RPBE ΔSCF on r²SCAN+rVV10 geometries run on O(2×2)/Ru(0001) surface with hcp-site O at 1/4 ML coverage, surface Ru atom (bonded to H and 9 Ru, and to As of the adsorbate; 1.1 Å below the adsorbate-free surface's top heavy atom) beside reacted AsH3 (split into As (on Ru) and 3 × H (on Ru)), coverage 0.99 per nm² (remark: its lab check passed, but had no case like this; other products may be lower) finished: core-level Ru 3d5/2 binding energy (from the Fermi level, calibrated to one measured line) = 279.64 eV, core-level Ru 3d5/2 binding-energy shift (relative to the substrate's own line) = -0.36 eV